DFT results

With HSE06, we obtain for Fe replacing Ni (next to 8 Al and 6 Ni) in Al4Ni3Ru (P4/mmm) (1 out of 12) an average DOS within approximately ±0.4 eV of the Fermi level of 0.259 states/eV per atom, an electron spin polarization in an energy window around EF of -2.20 %, a total spin magnetic moment of the cell of 0.271 μ_B and a highest spin moment of any atom of 1.860 μ_B.
Calculations on Nb4Ti3Ta2 (Fmmm) with PET-MAD-S 1.6 (machine-learned potential) yield a volume of 17.8 A^3/atom.
Calculations on the (100) surface of TiAl3N4 (I4/mmm) (10.3 Å film) with HSE06 yield a workfunction of 1.87 eV.
Calculations on Sb replacing Si in gittinsite (ZrCaSi2O7) (1 out of 6) with HSE06 yield a lattice parameter along the a axis of 6.953 Å, a unit-cell parameter b of 8.760 Å, a unit-cell edge length c of 4.760 Å, an average distance from the impurity site to the 4 nearest atoms of 1.959 Å and a relative change in volume per atom of 3.422 %.